Simulation summary

| Compound | Space group | Case | Functional | Result |
|---|---|---|---|---|
| ScGa3Al3N7 | Cm | substitutional Ge impurity at the Al site (Ge(Al)) (site 2 of 3), 1 in every 9 substituted | MACE-MPA-0+D3(BJ) (machine-learned potential) | substitution energy 2.4 eV |
| MnNi3Ga2 | P-3m1 | - | DFT (r2SCAN) | transverse speed of sound in a polycrystal 2.210 km/s; elastic Debye temperature 324.4 K |